{"compound": "orthorhombic Al9Ni4Ho11", "space_group": "No. 65", "method": "r2SCAN", "unscreened plasma frequency ω_p from the r²SCAN functional [eV]": 2.60, "r2SCAN resistivity of a square wire of width 8 nm at 300 K [uOhm cm]": 33.6, "ρ_ph(77 K) from Ziman's formula with r2SCAN [uOhm cm]": 9.18, "Drude momentum relaxation time at T = 300 K calculated with r²SCAN [fs]": 13.3, "temperature coefficient of resistivity (TCR) due to electron-phonon scattering at 300 K [% per K]": 0.360, "maximum-to-minimum directional resistivity ratio from the r²SCAN functional": 5.67}
{"compound": "hexagonal Al3Ba3Si2", "space_group": "No. 194", "method": "r2SCAN", "middle principal plasma frequency normalised by the highest": 1, "solar absorptance α_s (flat surface) [%]": 51, "visible light transmittance of a film 10 nm thick [%]": 23, "quasi-static Q_LSPR (−ε_1/ε_2) at 800 nm": 0.00, "reflectance at 800 nm [%]": 49, "reflectance contrast between polarisations at 800 nm [points]": 4}
{"compound": "cubic GaSc3O6", "space_group": "No. 206", "method": "r2SCAN", "volume per atom [Å³/atom]": 11.4}
{"compound": "ZnBe3Se4", "space_group": "P-43m", "system": "temperature: 300", "method": "PBEsol", "lattice thermal conductivity κ_l parallel to c at T = 300 K from Boltzmann transport calculations with the PBEsol functional [W/(m K)]": 29.21}
{"compound": "monoclinic V3GaO9", "space_group": "No. 12", "method": "a learned potential, harmonic, on a structure that the potential relaxed and DFT didn't", "lowest Γ-point optical phonon frequency from a machine-learned potential (negative if imaginary) [1/cm]": 61, "ω_max(Γ) (MLIP, no LO-TO splitting) [1/cm]": 1065, "lowest vibrational wavenumber among modes that double the unit cell (machine-learned force field, negative when imaginary) [1/cm]": 32, "imaginary soft-mode frequency from an ML potential (most negative value, 0 if none) [1/cm]": 0, "upper limit of the phonon spectrum predicted by an ML potential [1/cm]": 1065, "mean phonon frequency ⟨ω⟩ (MLIP) [1/cm]": 414}
{"compound": "Sc2SeS2", "space_group": "Immm", "method": "r2SCAN+rVV10", "magnetization M [μB per atom]": 0.00}
{"compound": "hexagonal Ru3W", "space_group": "No. 194", "system": "(20-21) facet", "method": "r2SCAN+rVV10", "workfunction [eV]": 4.93}
{"compound": "rhombohedral BiSb3Te6", "space_group": "No. 160", "system": "temperature: 600, bands: hse06, doping: 19", "method": "Boltzmann transport at a constant relaxation time (r2SCAN's bands fitted to HSE06's, with spin-orbit coupling)", "S (p = 10¹⁹ cm⁻³, T = 600 K, constant τ) [μV/K]": 172, "transport effective mass at a hole density of 10¹⁹ cm⁻³ and 600 K [mₑ]": 0.11, "hole Fermi-surface complexity factor (carrier density 10¹⁹ cm⁻³, T = 600 K)": 11.6, "maximum p-type power factor at 600 K (τ = 10 fs) [μW/(cm K²)]": 38.4, "maximum p-type power factor along the best axis at 600 K (τ = 10 fs) [μW/(cm K²)]": 44.6, "p-type power factor anisotropy at 600 K (best-axis peak over worst-axis value at the same doping)": 1.7}
{"compound": "scheelite-type sodium pertechnetate", "method": "DD-r2SCANH with spin-orbit coupling", "calculated VBM–CBM gap [eV]": 5.79}
{"compound": "trigonal Al2Mg2Po5", "space_group": "No. 164", "method": "r2SCAN+rVV10", "BTE-calculated LTC along the a axis at 300 K using r2SCAN [W/(m K)]": 2.39, "component of the lattice thermal conductivity tensor along b at 300 K (DFT-r2SCAN, BTE) [W/(m K)]": 2.39, "lattice thermal conductivity along the c axis at 300 K (BTE, r2SCAN) [W/(m K)]": 0.66, "phonon MFP at 50% of cumulative κ_L at 300 K from the Boltzmann transport equation with r2SCAN [nm]": 18.5, "average lattice thermal conductivity κ_L at 300 K without isotope scattering (Boltzmann transport equation, r2SCAN) [W/(m K)]": 1.82, "four-phonon (4ph) share of scattering among the phonons responsible for heat transport at 300 K from the Peierls–Boltzmann equation in r2SCAN [%]": 17.3}
{"compound": "monoclinic bismuth tungstate", "space_group": "No. 12", "method": "HSE06", "calculated VBM–CBM gap [eV]": 3.21}
{"compound": "SiS2", "space_group": "P21/c", "method": "HSE06", "calculated direct gap E_g^dir [eV]": 4.17}